DFT results

revPBE run on galena (lead(II) sulfide) (space group No. 225), (001) face, 14.7 Å thick film finished: ionization energy = 4.1 eV; vs expt.: PbS (Fm-3m): ionisation energy = 5 eV (photoemission threshold)
AM05 run on zinc blende indium nitride(110) surface, 8.9 Å thick film finished: ionization energy = 5.2 eV
DFT-LDA run on rhombohedral ordered PbTe0.5S0.5(11-20) surface (space group No. 166), 4.4 Å thick film finished: ionization energy = 5.1 eV
GGA-PBEsol run on tetragonal aluminum scandium gallium nitride (AlScGaN3) (space group No. 107), (110) face, 6.5 Å thick film finished: ionization energy = 4.2 eV
r2SCAN+rVV10 run on monoclinic CoC2N2S2 (space group No. 12), isolated sheet, 1L nanosheet (remark: doubtful) finished: ionization energy = 5.7 eV
GGA-PBE run on chalcopyrite magnesium silicon nitride(110) surface, 4.9 Å thick film finished: ionization energy = 5.0 eV
vdW-DF run on ZnSiCS, (11-20)-oriented film, ~8 Å thick, indexed on the ordered crystal's axes, outermost S replaced by Te finished: ionization energy = 4.2 eV
GGA-PBEsol run on rhombohedral aluminum gallium magnesium oxide (AlGaMgO4) (space group No. 160), (11-20) face, 7.9 Å thick film finished: ionization energy = 5.8 eV
revTPSS run on In3GaSe3Te, sheet (remark: doubtful) finished: ionization energy = 5.7 eV
PBE+D3 run on α-cristobalite silica(001) surface, 5.2 Å thick film finished: ionization energy = 7.6 eV; vs expt.: SiO2 (amorphous): ionisation energy = 9.4 eV
HSE06@PBE run on rock salt rubidium fluoride(001) surface, 14.0 Å thick film finished: ionization energy = 7.5 eV
PBE+D3(BJ) run on rhombohedral BiSbSeTe2 (space group No. 160), isolated sheet, N = 2 layers (remark: doubtful) finished: ionization energy = 4.9 eV
HSEsol run on orthorhombic ordered CuGa0.5Al0.5O2(001) surface (space group No. 58), 7.3 Å thick film finished: ionization energy = 5.7 eV
DFT-LDA run on bromellite (beryllium oxide), (10-10) face, 9.3 Å thick film finished: ionization energy = 7.4 eV
HSE06@PBE run on ordered BiSbSe1.5S1.5, isolated sheet finished: ionization energy = 6.1 eV
revTPSS run on orthorhombic magnesium orthostannate(010) surface (space group No. 55), 14.7 Å thick film finished: ionization energy = 6.7 eV
r2SCAN meta-GGA run on MgZn2Te3 (space group Imm2), (100) surface, 8.7 Å film finished: ionization energy = 5.7 eV
SCAN run on 4H-SnS2 (space group P63mc), sheet, 3 layers finished: ionization energy = 7.0 eV; vs expt.: SnS2 (P-3m1): ionisation energy = 6.44 eV (single crystal, 300 K, slight surface contamination, possible band bending, XPS)
PW91 run on monoclinic CSi7(010) surface (space group No. 8), 3.6 Å thick film finished: ionization energy = 5.0 eV
HSE06 hybrid DFT run on SnPb2Ge3Se6, sheet (remark: doubtful) finished: ionization energy = 5.1 eV
RPBE run on orthorhombic iron aluminum fluoride (FeAlF5) (space group No. 71), (100) face, 7.2 Å thick film finished: ionization energy = 4.0 eV
PBE+D3(BJ) run on Al2PAs (space group R3m), (11-20) surface, 7.9 Å film finished: ionization energy = 5.7 eV
PBE+D3(BJ) run on monoclinic MoW2S5Se (space group No. 8), isolated sheet, N = 2 layers (remark: doubtful) finished: ionization energy = 5.4 eV
GGA-PBEsol run on FeAsCl (space group Pmn21), (010) surface, 11.4 Å film (remark: doubtful) finished: ionization energy = 4.9 eV
GGA-PBE run on cubic indium arsenide(001) surface (space group No. 205), 3.8 Å thick film finished: ionization energy = 5.3 eV; vs expt.: InAs (F-43m): ionisation energy = 5.42 eV
GGA-PBE run on trigonal ordered Cd0.5Hg0.5Se0.5Te0.5(11-20) surface (space group No. 156), 4.5 Å thick film finished: ionization energy = 5.4 eV
GGA-PBEsol run on ordered Mo0.5W0.5S2, neutral vacancy on the W sublattice (V_W) in a sheet, supercell size: 36 atoms finished: ionization energy = 5.6 eV
r2SCAN+D3(BJ) run on red mercuric iodide, isolated sheet, N = 3 layers finished: ionization energy = 6.3 eV
HSE06 hybrid DFT run on rhombohedral cadmium manganese sulfide (CdMnS2) (space group No. 160), (11-20) face, 4.1 Å thick film (remark: not the ground state) finished: ionization energy = 5.8 eV
GGA-PBEsol run on tetragonal ordered Mg0.8Zn0.2O(110) surface (space group No. 87), 14.2 Å thick film finished: ionization energy = 4.8 eV
GGA-PBEsol run on Sn3S4Se2, neutral vacancy on the Sn sublattice (V_Sn) (next to 3 S and 3 Se) in a sheet, supercell size: 27 atoms (remark: doubtful) finished: ionization energy = 5.5 eV
DFT-LDA run on trigonal SnSi2Ge3(11-20) surface (space group No. 156), slab thickness 4.1 Å, H-passivated finished: ionization energy = 4.9 eV